We ran HSE06 on a nitrogen vacancy (VN) in c-BN (charge +2, spin 1/2, about Td symmetry, nucleus: B with 3 N at 1.49 Å, with the most spin, mean of 4 alike) (remark: in a test radical the isotropic part was over 25% off the all-electron value) and found that its principal ¹¹B hyperfine coupling constant of smallest magnitude is 1.88 MHz, its boron-11 HFC principal value (second largest in magnitude) is 1.88 MHz, its ¹¹B hyperfine tensor eigenvalue of largest magnitude is 30.9 MHz and its core contribution to A_iso(¹¹B) is -11.7 MHz.